{"compound": "the reaction NH3* + O* → NH2* + OH* on Rh(111) precovered with 11.9 O per nm²", "system": "1.01 nm² cell", "method": "optB88-vdW//rev-vdW-DF2", "remark": "not checked against measurements", "reaction energy (each species adsorbed separately) [eV]": 0.93}
{"compound": "bare GaP(110) surface", "system": "etch step *GaBr + HBr(g) → *GaBr-Br + H (on 1 P), where Br is shared with Ga (HBr splitting its H-Br bond; once the site has reacted with 1 HBr), surface unit cell of 1.25 nm²", "method": "HSE06-D3(BJ)//r2SCAN+rVV10", "remark": "not checked against measurements; the product is barely a minimum", "reaction energy (from the separated reactants to the product) [eV]": -0.74}